DFT results

Compound & Symmetry & Method & Remark & E$_{form}$ [eV/atom] & observed \\
\hline
CNZr$_{4}$ & Cmmm, orthorhombic & PET-OMAD-S (machine-learned potential) & - & -1.06 & - \\
cesium dichlorobromide & R$\bar{3}$m, rhombohedral & HSE06 & - & -1.14 & - \\
C$_{2}$Nb$_{3}$Ti & P3m1, trigonal & mBEEF & - & -0.57 & - \\
LiLuPtSn & F$\bar{4}$3m, cubic & r²SCAN & - & -0.98 & - \\
Pb$_{5}$S$_{4}$Se & C2/m, monoclinic & AM05 & doubtful: it includes the strain energy of another functional's geometry & -0.51 & - \\
Ga$_{2}$In$_{5}$Sb$_{7}$ & R3m, rhombohedral & PET-OMAD-S (machine-learned potential) & - & -0.07 & - \\
BaO$_{6}$Sr$_{5}$ & C2/m, monoclinic & LDA & doubtful: it includes the strain energy of another functional's geometry & -3.06 & - \\
Ag$_{2}$Au$_{2}$La & Immm, orthorhombic & HSE06 & - & -0.43 & - \\
calcium cyanamide & R$\bar{3}$m, rhombohedral & PET-MAD-S 1.6 (machine-learned potential) & - & -1.08 & formation enthalpy = -0.921 eV/atom (298 K) \\
AgCdIn$_{2}$Pt$_{2}$ & P$\bar{4}$m2, tetragonal & vdW-DF-cx & - & -0.17 & - \\
HfMgZn & I4mm, tetragonal & PET-OMat-S (machine-learned potential) & - & -0.07 & - \\
Ca$_{4}$ClIP$_{2}$ & R$\bar{3}$m, rhombohedral & r2SCAN+D3(BJ)-ATM & - & -1.86 & - \\